DFT results

| Compound | Symmetry | Functional | Density ρ [g/cm³] | Nearest-neighbor distance averaged over all atoms [Å] | Cell parameter a [Å] | Cell parameter along the b axis [Å] | Cell parameter along the c axis [Å] | Cell angle beta (conventional cell) [deg] |
|---|---|---|---|---|---|---|---|---|
| Ba3Pd3Zn3CdSi2 | Cm | DFT (PBEsol) | 6.370 | 2.668 | 7.642 | 13.25 | 6.189 | 114.3 |